Computed values

[r²SCAN] lithium dysprosium antimonide Li3DySb2 in P-3m1, #164: electric field gradient Vzz at Sb = 0.63 ×10²¹ V/m², asymmetry parameter of the electric field gradient at Sb = 0.00, absolute value of eQV_zz/h at the antimony nucleus = 8.32 MHz, highest nuclear quadrupole resonance frequency of antimony = 2.49 MHz
[r²SCAN] intermetallic Fe3Rh2Pt in P4/mmm, #123: electric field gradient Vzz at Rh = 3.70 ×10²¹ V/m², asymmetry parameter of the electric field gradient at Rh = 0.00
[r2SCAN+U] BaFe2(P2O7)2 in C2/c, #15: electric field gradient Vzz at Ba = 11.1 ×10²¹ V/m², asymmetry parameter of the electric field gradient at Ba = 0.20, absolute value of eQV_zz/h at the barium nucleus = 63.5 MHz, highest nuclear quadrupole resonance frequency of barium = 31.9 MHz
[r²SCAN] vanadium nickel arsenide VNiAs in P-62m, #189: electric field gradient Vzz at V = -2.28 ×10²¹ V/m², asymmetry parameter of the electric field gradient at V = 0.20, absolute value of eQV_zz/h at the vanadium nucleus = 2.87 MHz, highest nuclear quadrupole resonance frequency of vanadium = 0.611 MHz, electric field gradient Vzz at Ni = 1.19 ×10²¹ V/m², asymmetry parameter of the electric field gradient at Ni = 0.24
[r2SCAN+U] Co(SO4)F in P-1: electric field gradient Vzz at S = 1.37 ×10²¹ V/m², asymmetry parameter of the electric field gradient at S = 0.49, absolute value of eQV_zz/h at the sulfur nucleus = 2.30 MHz, highest nuclear quadrupole resonance frequency of sulfur = 1.19 MHz, electric field gradient Vzz at F = 12.9 ×10²¹ V/m², asymmetry parameter of the electric field gradient at F = 0.50
[r²SCAN] Na5SrCl7 in Cmcm: electric field gradient Vzz at Sr = 4.16 ×10²¹ V/m², asymmetry parameter of the electric field gradient at Sr = 0.87, absolute value of eQV_zz/h at the strontium nucleus = 30.6 MHz, highest nuclear quadrupole resonance frequency of strontium = 4.78 MHz
[r²SCAN] Cu10Sb3 in P63/m: electric field gradient Vzz at Sb = 4.49 ×10²¹ V/m², asymmetry parameter of the electric field gradient at Sb = 0.80, absolute value of eQV_zz/h at the antimony nucleus = 59.0 MHz, highest nuclear quadrupole resonance frequency of antimony = 16.1 MHz
[r²SCAN] Hf4Co2AsP in Pm, #6: electric field gradient Vzz at As = 1.53 ×10²¹ V/m², asymmetry parameter of the electric field gradient at As = 0.31, absolute value of eQV_zz/h at the arsenic nucleus = 11.5 MHz, highest nuclear quadrupole resonance frequency of arsenic = 5.84 MHz, electric field gradient Vzz at P = 0.30 ×10²¹ V/m², asymmetry parameter of the electric field gradient at P = 0.36
[r²SCAN] rubidium cobalt titanium sulfide RbCoTiS3 in P2_1/m, #11: electric field gradient Vzz at Rb = -5.29 ×10²¹ V/m², asymmetry parameter of the electric field gradient at Rb = 0.69, absolute value of eQV_zz/h at the rubidium nucleus = 17.1 MHz, highest nuclear quadrupole resonance frequency of rubidium = 9.18 MHz, electric field gradient Vzz at Co = 2.25 ×10²¹ V/m², asymmetry parameter of the electric field gradient at Co = 0.72
[r²SCAN] intermetallic LaMg2Ni3 in P6/mmm, #191: electric field gradient Vzz at La = -6.17 ×10²¹ V/m², asymmetry parameter of the electric field gradient at La = 0.00, absolute value of eQV_zz/h at the lanthanum nucleus = 30.7 MHz, highest nuclear quadrupole resonance frequency of lanthanum = 6.58 MHz, electric field gradient Vzz at Mg = -2.52 ×10²¹ V/m², asymmetry parameter of the electric field gradient at Mg = 0.00
[r²SCAN] intermetallic Hf2CrAl in P4/mmm, #123: electric field gradient Vzz at Hf = 2.78 ×10²¹ V/m², asymmetry parameter of the electric field gradient at Hf = 0.00, absolute value of eQV_zz/h at the hafnium nucleus = 226 MHz, highest nuclear quadrupole resonance frequency of hafnium = 48.5 MHz, electric field gradient Vzz at Cr = 3.97 ×10²¹ V/m², asymmetry parameter of the electric field gradient at Cr = 0.00
[r²SCAN] cesium thallium fluoride Cs4TlF5 in I4, #79: electric field gradient Vzz at Cs = -3.91 ×10²¹ V/m², asymmetry parameter of the electric field gradient at Cs = 0.72, absolute value of eQV_zz/h at the cesium nucleus = 0.324 MHz, highest nuclear quadrupole resonance frequency of cesium = 0.066 MHz, electric field gradient Vzz at Tl = -16.2 ×10²¹ V/m², asymmetry parameter of the electric field gradient at Tl = 0.00
[r²SCAN] intermetallic Ca8Ir2Cu in Cm, #8: electric field gradient Vzz at Cu = -2.03 ×10²¹ V/m², asymmetry parameter of the electric field gradient at Cu = 0.93, absolute value of eQV_zz/h at the copper nucleus = 10.8 MHz, highest nuclear quadrupole resonance frequency of copper = 6.11 MHz
[r2SCAN+rVV10] TlF in P4/nmm: electric field gradient Vzz at Tl = -14.9 ×10²¹ V/m², asymmetry parameter of the electric field gradient at Tl = 0.00, electric field gradient Vzz at F = 0.75 ×10²¹ V/m², asymmetry parameter of the electric field gradient at F = 0.00
[r²SCAN] intermetallic Ba2Au4AlSn3 in P-4m2, #115: electric field gradient Vzz at Ba = 2.40 ×10²¹ V/m², asymmetry parameter of the electric field gradient at Ba = 0.72, absolute value of eQV_zz/h at the barium nucleus = 13.7 MHz, highest nuclear quadrupole resonance frequency of barium = 7.40 MHz, electric field gradient Vzz at Al = -1.26 ×10²¹ V/m², asymmetry parameter of the electric field gradient at Al = 0.00
[r2SCAN+rVV10] thallium cerium selenide TlCeSe2 in R-3m, #166: electric field gradient Vzz at Tl = -4.62 ×10²¹ V/m², asymmetry parameter of the electric field gradient at Tl = 0.00, electric field gradient Vzz at Se = 2.64 ×10²¹ V/m², asymmetry parameter of the electric field gradient at Se = 0.01